DFT (r2SCAN) predicts that Mg/Ti co-substituted wurtzite GaN with cation-site fractions of 4.17% Mg and 4.17% Ti (zero external stress, random alloy modelled by one Ga44Mg2Ti2N48 SQS) (remark: not checked against measurements) has a static permittivity perpendicular to c (at fixed strain) of 9.90 and a static permittivity along c (at fixed strain) of 11.11.
HSE06-D3//r2SCAN+rVV10 predicts that SiH3(NiPr2) adsorbed on 4H-SiC(0001), with one H on each top Si atom (coverage 1.02 per nm², intact) (remark: not checked against measurements) has an adsorption energy (negative if bound) of -0.54 eV.
HSE06 ΔSCF on r2SCAN+rVV10 geometries predicts that a C atom (bonded to 2 H and 2 C; one of 2 alike) of intact adsorbed BuNH2 on amorphous HfO2 with 6.7 OH per nm² (coverage 0.84 per nm²) (remark: its lab check passed, but had no case like this; one small patch, and a learned potential made the glass) has a core-level C 1s binding energy (from the vacuum level of the adsorbate-free surface, calibrated to one measured line) of 289.68 eV.
RPBE//r2SCAN+rVV10 predicts that the reaction (O)2HfCl2* + H2O → (O)2HfCl(OH)* + HCl (co-reactant's ligand exchange; following O-H* + HfCl4 → O-HfCl3* + HCl and then O-H* + O-HfCl3* → (O)2HfCl2* + HCl; the grafted Hf is bonded to two O and one OH of the surface) on a-SiO2 surface, OH coverage 4.1 nm⁻² (in-plane supercell area 1.45 nm²) (remark: not checked against measurements; one patch of a glass that a learned potential made) has an adsorption energy before reaction (negative if bound) of -0.92 eV, a reaction energy (from the separated reactants to the separated products) of 0.25 eV, a reaction energy (from the separated reactants to the separated products, at the best site found) of 0.26 eV, a reaction energy (from the separated reactants to the adsorbed products, before desorption) of 0.18 eV and a desorption energy of the gaseous product of 0.07 eV.
LC-ωPBE-D3(BJ)/SMD//B3LYP-D4 predicts that Si cluster model SiF3-Si(SiH3)3 undergoing Si-Si oxidation by aqueous peroxyacetic acid (stepwise oxidation mechanism, 3 additional explicit waters, etchant concentration 1 mol/L) (remark: this method missed its lab check) has a Gibbs energy barrier at 25 °C (largest rise from the reactants or any minimum reached first) of 66.2 kJ/mol and a log10 of the Eyring rate per bond in s⁻¹ (25 °C, 1 mol/L of etchant) of 1.2.
r2SCAN on r2SCAN+rVV10 geometries gives Ru(0001) (clean surface) a work function of 5.0 eV.
optB88-vdW//r2SCAN+rVV10 gives the reaction N-H* + Ru(PhEt)(Et-chd) → N-Ru(Et-chd)(PhEt·H)* (Ru(PhEt)(Et-chd) = (1-ethyl-1,4-cyclohexadiene)(ethylbenzene)ruthenium) at a full inhibitor layer of butanal (bound by butanal → C4H8O*; 0.9 per nm²) on amorphous Si3N4 surface with 4.3 NH2 nm⁻² and 4.3 NH nm⁻² (in-plane cell area 1.16 nm²) (remark: not checked against measurements; its edge-sharing tetrahedra may be unusually reactive; one patch of a glass that a learned potential made; the slab has a lower form) a reaction energy (from the separated reactants to the adsorbed products) of -0.05 eV.
HSE06 on r2SCAN geometries predicts that a Ga atom (bonded to 5 O; to 6 O without the defect; 3.82 Å from the defect) at an O vacancy (charge +2; the missing O was bonded to 1 In and 2 Ga; nearest metals In at 1.9 Å, Ga at 2.0 Å, Ga at 2.1 Å, In at 3.3 Å and In at 3.4 Å) in amorphous In-Ga oxide (In:Ga = 1:2) (remark: such values missed their lab check; a learned potential made the glass; includes a lasting rearrangement of the glass) has a quadrupole coupling C_Q of ⁷¹Ga of -21.4 MHz.
B3LYP-D4/C-PCM predicts that the third transition state in the aqueous oxidation of the Si-Si bond of Si(OH)3-SiH3 (a cluster model of silicon) by H2O2 with HCl (3 further explicit waters, etchant at 1 mol/L, its parts already together, multistep oxidation; at this point: Si-O forms, Si-Si breaks, O-O breaks and H transfer) has a Si-Si distance (bond to the leaving group) of 2.449 Å and a magnitude of the imaginary frequency of 426 cm-1.
LAK on r2SCAN geometries gives an O atom (bonded to 2 In and 1 Ga; 3.41 Å from the defect) at an O vacancy holding two H (charge 0; as two H on metals; the missing O was bonded to 1 Ga and 2 Zn; nearest metals Ga at 1.8 Å, Zn at 2.0 Å, Zn at 2.8 Å, In at 2.9 Å and Ga at 3.7 Å) in low-density amorphous InGaZnO4 (4.75 g/cm³) (remark: such values missed their lab check; a learned potential made the glass; the sign means little, as η is near 1) a quadrupole coupling C_Q of ¹⁷O of 3.91 MHz.
ωB97X-D3(BJ) predicts that gaseous Mg(OH)(OEt) (name: ethoxo(hydroxo)magnesium) has a Mg-O distance (center to ligand) of 1.769 Å and a O-Mg-O angle of 179 degrees.
LAK on r2SCAN geometries gives an In atom (bonded to 6 O; to 5 O without the defect; 3.93 Å from the defect) at an O vacancy holding one H (charge -1; as H on metal; the missing O was bonded to 1 In, 1 Ga and 1 Zn; nearest metals Zn at 1.8 Å, In at 1.8 Å, In at 2.8 Å, In at 2.9 Å and Ga at 3.1 Å) in amorphous mixed oxide of indium, gallium and zinc in the atomic proportions 4:2:3 (remark: such values missed their lab check, which had only other elements; a learned potential made the glass; metals trap two of the electrons, and in HSE06 such forms are almost never as stable as charge +1) a quadrupole coupling C_Q of ¹¹⁵In of -131 MHz.
DFT-PBEsol predicts that La-substituted Al0.75Sc0.25N in the layered hexagonal phase, kept flat, with La at 8.33% cation-site occupancy (epitaxially strained to the (0001) plane of the wurtzite phase at +3% biaxial strain, single Al32Sc12La4N48 SQS) (remark: not checked against measurements) has an energy relative to the wurtzite film of 135.9 meV per formula unit.
CCSD(T)//ωB97X-D3(BJ) predicts that the reaction GaBr3(g) + e⁻ → GaBr2(g) + Br⁻(g) (remark: not checked against measurements) has a thermochemical threshold energy at 0 K of 0.25 eV.
PBEsol on rescaled r2SCAN geometries gives a freestanding [100]-oriented nanowire, 0.46 nm in diameter, of tungsten disilicide (WSi2) in #139 (W2Si2 per period, 4 atoms in total) (remark: this method missed its lab check on elements' work functions; the relaxation wasn't fully converged) a work function of 4.22 eV.
r2SCAN-D4//ωB97X-D3(BJ) predicts that dissociative electron attachment to gas-phase RhBr(CO)3 yielding Rh(CO)3⁻ + Br (remark: not checked against measurements) has a thermochemical threshold energy at 0 K of 0.69 eV.
r2SCAN with spin–orbit coupling predicts that Pd5CdSe in #123 (relaxed using the r2SCAN functional) has a mean Fermi velocity of 4.78 ×10⁵ m/s.
r2SCAN on r2SCAN+rVV10 geometries gives a C atom (in C4H12NSi; bonded to 3 H and N; one of 2 alike) of reacted SiMe2(NMe2)2 (split into C4H12NSi (on Ge and Si) and C2H6N (on Si)) on clean, dimerized Si0.5Ge0.5(100) with p(2x2) dimer buckling (adsorbed at a surface density of 0.82 × 10¹⁴ per cm²) (remark: one random arrangement of the alloy; other products may be lower) a Bader charge of C (ground state) of 0.25 e, a Bader charge of C (with the core hole, counting its charge) of -0.84 e, an adsorbate's gain of Bader electrons with the core hole (which overstates the charge transfer) of 0.23 and a range of the initial-state C 1s shifts over the like atoms (highest less lowest) of 0.07 eV.
RPBE ΔSCF on r2SCAN+rVV10 geometries gives a C atom (in C2H5; bonded to 3 H and C, and to Co of the surface) of reacted AlEt3 (split into C4H10Al (on Co) and C2H5 (on Co)) on Co(0001) (clean surface) (adsorbed at a surface density of 1.19 × 10¹⁴ per cm²) (remark: its lab check passed, but had no case like this; other products may be lower) a core-level C 1s binding energy (from the Fermi level, calibrated to one measured line) of 284.75 eV.
one-shot HSE06 on r2SCAN+rVV10 orbitals and geometries predicts that a freestanding ZrO2 membrane with (001) faces and 6 cation layers, derived from the polar oIII polymorph (Pca2_1) (polar axis c, 1×2 cell, with 2 × (OH⁻ added on the positive face and H⁺ added on the negative face), doped with 1 Ti for Zr per 53 Å² cell, dopants in the middle layers) (remark: not checked against measurements; sensitive to the arrangement of H; the k-mesh can miss a band edge) has an ionisation energy (polarization's positive face) of 7.52 eV, an ionisation energy (polarization's negative face) of 6.57 eV, an electron affinity (polarization's positive face) of 2.33 eV, an electron affinity (polarization's negative face) of 1.37 eV and a theoretical band gap (counting any surface states) of 5.2 eV.
r2SCAN+rVV10 predicts that the reaction Ru(tmm)(CO)3 → Ru(tmm)(CO)2* + CO* (Ru(tmm)(CO)3 = tricarbonyl(trimethylenemethane)ruthenium) at a full inhibitor layer of butanal (bound by butanal → C4H7O* + ½ H2; 5.6 per nm²), less one molecule per cell, on bare TiN(100) slab (in-plane cell area 1.78 nm²) (remark: not checked against measurements) has a transition-state energy (relative to the separated reactants) of 1.90 eV, an activation barrier (from the adsorbed state) of 2.48 eV, a shift of the transition-state energy by the inhibitor (inhibited less uninhibited surface, each at its best site) of 2.67 eV and a reaction energy (from the separated reactants to the adsorbed products) of 0.63 eV.
ωB97M-V//ωB97X-D3(BJ) gives the gas-phase dissociative ionization e⁻ + TaCl4(OPh) → TaCl4⁺ + OPh + 2 e⁻ (remark: not checked against measurements) a thermochemical threshold energy at 0 K of 10.42 eV.
RPBE on r2SCAN+rVV10 geometries predicts that free-standing pristine h-BN monolayer with one Na adatom (remark: not checked against measurements) has a barrier to pass through the sheet from where it lands of 9.01 eV.
r2SCAN+rVV10 on rev-vdW-DF2 geometries predicts that an ordered monolayer of the thiol C11H24S (R-SH → RS* + H*, R = undecyl, H* on a surface anion) on pristine m-WO3(001) (remark: this kind of calculation missed its lab check; at one density or more, protons moved, so the layer isn't quite the equation's product) has a packing density with the lowest energy per molecule (out of 1.84 and 3.69) of 3.69 molecules/nm².
RPBE predicts that TaPd2 in #71 (remark: not checked against measurements) has a ballistic conductance per area (across the (111) plane) of 0.855 ×10¹⁵ S/m² and a ballistic conductance per area (mean over all planes) of 0.760 ×10¹⁵ S/m².
r2SCAN ΔSCF predicts that the nearest metal to an H on metal at an O vacancy holding one H (charge -1; with two electrons trapped on metals) in amorphous mixed oxide of indium, gallium and zinc in the atomic proportions 2:1:2 (remark: not checked against measurements; a learned potential made the glass; most sites may ionize in a larger cell; some sites aren't minima in HSE06; some sites include a lasting rearrangement of the glass; most sites are probably less stable than at charge +1) has a scatter (1σ) of the core-level In 3d binding-energy shift (over 5 sites where that is In) of 0.17 eV.
hybrid DFT (HSE06) gives Si on Y's site next to a vacancy of O in cubic Y2O3 in Ia-3 (in its lowest form at each charge) (remark: the supercell may bias an open shell's anisotropy; not checked against measurements) a change in formation energy at a hydrostatic volume change of -1.5% (charge +2, Fermi level at the valence band top) of -178 meV, a change in formation energy at a hydrostatic volume change of +1.5% (charge +2, Fermi level at the valence band top) of 153 meV, a change in formation energy at -2% biaxial strain in the (001) plane in the most favourable orientation (charge +2, Fermi level at the valence band top) of -269 meV, a change in formation energy at +2% biaxial strain in the (001) plane in the most favourable orientation (charge +2, Fermi level at the valence band top) of 235 meV, a change in formation energy at -1% strain under uniaxial stress along [110] in the most favourable orientation (charge +2, Fermi level at the valence band top) of -72 meV and a change in formation energy at +1% strain under uniaxial stress along [110] in the most favourable orientation (charge +2, Fermi level at the valence band top) of 25 meV.
DFT (r2SCAN) gives N on Si's site next to Sn on Si's site in diamond cubic Si in Fd-3m (in its lowest form at each charge) a lowest principal value of the elastic dipole (positive if it expands the crystal) (charge +1, Fermi level at the valence band top) of -8.6 eV, a middle principal value of the elastic dipole (positive if it expands the crystal) (charge +1, Fermi level at the valence band top) of -8.6 eV and a highest principal value of the elastic dipole (positive if it expands the crystal) (charge +1, Fermi level at the valence band top) of -6.2 eV.
B2GP-PLYP-D3(BJ)//ωB97X-D3(BJ) gives the gas-phase dissociation P(OMe) → P + OCH3 (remark: not checked against measurements) a bond dissociation energy at 0 K of 3.27 eV.
ωB97X-D3(BJ) gives gaseous IrMeF3⁺ (singlet, cation of: trifluoro(methyl)iridium) a Hirshfeld charge on the Ir atom of 0.89 e, a Hirshfeld charge on the methyl ligand of 0.25 e and a Hirshfeld charge on each F atom of -0.05 e.
r2SCAN+rVV10 predicts that the reaction Si-O + HF → Si-F + H-O of one molecule with one Si-O bond in organosilicate glass (SiCOH) with two methyl groups to three Si (modelled as Si27C18O45H54) (at one 1.64 Å bond picked for a low transition state, with the attacked Si bonded to 3 O and 1 C, and the leaving O to 2 Si at an angle of 127° to the bond, in the product) (remark: the glass is a bond-switching model) has a distance from the attacked Si to the leaving O of 3.81 Å, a distance from the attacked Si to the molecule's F of 1.62 Å, a distance from the molecule's F to the transferred H of 1.77 Å and a distance from the leaving O to the transferred H of 0.97 Å.
ωB97M-V//PBE0-D3(BJ) predicts that the gas-phase reaction Zr(tBu)4 → ZrH(tBu)3 + Me2C=CH2 (remark: not checked against measurements) has an activation enthalpy at 298 K (one step) of 137.7 kJ/mol, a Gibbs energy of activation at 298 K and 1 bar (one step) of 139 kJ/mol, a Gibbs energy of activation at 500 K and 1 bar (one step) of 139 kJ/mol and a Gibbs energy of activation at 700 K and 1 bar (one step) of 140 kJ/mol.